Computed values

compound & case & theory & remark & bond length Cl-Ti (to the adsorbate) [Å] \\
\hline
chlorine-passivated Si(100)-2×1 surface with a single Cl on every dimer atom & surface Cl atom (bonded to Ti of the adsorbate; 0.8 Å below the adsorbate-free surface's top heavy atom) beside reacted Ti(OMe)4 (turned into C4H12ClO4Ti (with Cl from the slab, on Si)), adsorbed at an areal density of 0.85/nm² & r²SCAN+rVV10 & other products may be lower & 2.37 \\